DFT results

With r2SCAN+D3(BJ), we obtain for a two-dimensional structure of HfBiTe (bilayer, one layer rotated by 180°, Te directly above Hf) a work function of 4.7 eV.